r2SCAN+rVV10 gives a surface W atom (bonded to 10 W, and to Cl of the adsorbate; level with the adsorbate-free surface's top heavy atom; one of 4 alike) beside intact adsorbed Si2Cl6 on clean W(110) (surface coverage 0.88 nm⁻²) (remark: at best metastable, as a reacted form is lower) a shortest bond length W-W of 2.68 Å, a longest bond length W-W of 3.26 Å and a bond length W-Cl (to the adsorbate) of 2.82 Å.